r2SCAN+rVV10 gives Hf$_{3}$MoAs$_{6}$ (P2$_{1}$/m) a V/N of 19.4 A^3/atom.
r²SCAN gives Ba$_{2}$MoSnAs$_{4}$ (P1) a V/N of 28.1 A^3/atom.
r2SCAN+U+rVV10 gives Cr$_{3}$O$_{8}$ (C2/m) a formation enthalpy of -1.61 eV atom⁻¹.
r²SCAN gives Cu$_{4}$GeO$_{4}$ (C2/m) a formation enthalpy of -0.91 eV atom⁻¹.
r2SCAN+rVV10 gives AgSc2O2(PO4) (P-1) a formation enthalpy of -2.87 eV atom⁻¹.
r2SCAN+rVV10 predicts that CrSeAt (Pmmn) has a formation enthalpy of -0.63 eV atom⁻¹.
r²SCAN predicts that Mn$_{2}$FeB$_{6}$ (P6$_{3}$/mmc) (remark: the magnetic order is undecided) has a maximum local magnetic moment of 0.50 μB, a saturation magnetisation μ_0M_s of 0.00 T, an absolute value of the spin polarization at E$_{F}$ of 0.00 % and a magnetic energy difference ΔE = E$_{other}$ − E$_{FM}$ (lowest-energy other order) of -3 meV per magnetic atom.
r²SCAN gives a Fe$_{4}$Co$_{4}$C(110) slab (I4/mmm) a surface energy of 2.16 J/m².
r2SCAN+rVV10 predicts that In$_{2}$Sn$_{2}$O$_{5}$ (C2/c) has a crystal density of 6.28 g/cc, a ΔE vs. competing phases of 60 meV/atom and a cohesive energy of 4.59 eV atom⁻¹.
r²SCAN predicts that a ZrOsSi(20$\bar{2}$1) slab (P$\bar{6}$2m) has a work function φ of 4.21 eV.
PBEsol+DMFT at 600 K with a fixed double counting, paramagnetic gives Mg4Ti3VN8 (R-3m) (double counting: fixed, bands: pbesol, kelvin: 600) a charge gap of the paramagnetic DMFT solution of 0.0 eV, a DMFT mass enhancement of 1.55, a γ per formula unit (DMFT) of 18.3 mJ/(mol K²), a largest long-lived local moment along one axis in paramagnetic DMFT of 0.62 μB and a largest single-axis instantaneous local moment from dynamical mean-field theory of 1.70 μB.
HSE06 predicts that FeCN$_{3}$H$_{6}$S$_{2}$ (C2/m) has a calculated E$_{gap}$ of 2.81 eV.
r²SCAN predicts that YNi$_{2}$ (P6$_{3}$/mmc) has a formation enthalpy of -0.34 eV atom⁻¹.
r²SCAN gives Sc$_{6}$Si (Cmcm) (no spin) a crystal density of 3.14 g/cc, a cohesive energy of 4.36 eV atom⁻¹ and a total DOS at the Fermi energy of 1.01 per eV per atom.
r2SCAN+DMFT at 600 K with a fixed double counting gives ordered HfNbMn$_{3}$Ga$_{0.5}$Al$_{0.5}$ (R3m) a relative DMFT spectral weight of the magnetic ions at the poorer gap edge (taken as 0 for no gap or a gap set by a wide band) of 0.00 %.
r²SCAN gives AgGaGe$_{2}$As$_{4}$ (I$\bar{4}$) a crystal density of 5.49 g/cc, a ΔE vs. competing phases of 58 meV/atom, a cohesive energy of 3.21 eV atom⁻¹ and a total DOS at the Fermi energy of 0.01 per eV per atom.
DD-r2SCANH with spin-orbit coupling gives CsCuTe4 (P212121) an excess of the smallest direct bandgap over the fundamental bandgap at the DD-r2SCANH level of 0.07 eV.
r2SCAN+rVV10 gives IrZn2Sb (R-3m) a net spin moment of 0.00 μB per atom.
r2SCAN+U predicts that TiGe$_{2}$O$_{6}$ (Pbcn) has an incompressibility of 252 GPa.
r²SCAN gives SrInAlO4 (P21/m) a V/N of 14.7 A^3/atom.
PBEsol+DMFT at 600 K with a fixed double counting gives WFeSi (Pnma) (double counting: fixed, bands: pbesol, kelvin: 600) a relative DMFT spectral weight of the magnetic ions at the poorer gap edge (taken as 0 for no gap or a gap set by a wide band) of 0.00 %.
r2SCAN+rVV10 predicts that ScSb$_{3}$Te$_{6}$ (C2/m) has a calculated E$_{gap}$ of 0.81 eV.
G0W0 with the Wannier-Mott model (from r2SCAN) predicts that ZnInGaS$_{4}$ (I$\bar{4}$) (remark: with the binding by the Wannier-Mott model) has a calculated optical band gap (G0W0-BSE) of 3.33 eV and a lowest direct excitonic transition energy from G₀W₀ and the Bethe–Salpeter equation of 3.33 eV.
r2SCAN+rVV10 predicts that an AgIn$_{2}$O$_{2}$(OH)$_{4}$(10$\bar{1}$) slab (P$\bar{1}$) has a surface energy of 1.06 J/m².
r²SCAN predicts that K$_{3}$SrF$_{5}$ (Cm) has a formation enthalpy of -3.28 eV atom⁻¹.
r²SCAN gives Cu$_{5}$RuO$_{4}$ (P4/mmm) (remark: the magnetic order is undecided) a maximum local magnetic moment of 0.35 μB, a saturation magnetisation μ_0M_s of 0.00 T, an absolute value of the spin polarization at E$_{F}$ of 0.00 % and a magnetic energy difference ΔE = E$_{other}$ − E$_{FM}$ (lowest-energy other order) of -1 meV per magnetic atom.
r2SCAN+rVV10 gives Mn2Zn3Sb4 (P3m1) a crystal density of 6.70 g/cc, a ΔE vs. competing phases of 90 meV/atom, a cohesive energy of 2.62 eV atom⁻¹ and a total DOS at the Fermi energy of 0.33 per eV per atom.
r²SCAN gives Cs3Mn3GaAsF9 (P2) a crystal density of 5.05 g/cc, a ΔE vs. competing phases of 95 meV/atom and a cohesive energy of 4.08 eV atom⁻¹.
r2SCAN+rVV10 gives TaSe (P2$_{1}$/m) a formation enthalpy of -0.73 eV atom⁻¹.
r²SCAN gives LaCu2InO5 (P1) a formation enthalpy of -1.85 eV atom⁻¹.
r2SCAN+rVV10 gives SnTaO$_{4}$ (C2/c) a V/N of 12.6 A^3/atom.
r²SCAN gives CoPd$_{5}$Ge$_{3}$ (P$\bar{6}$2m) an incompressibility of 162 GPa.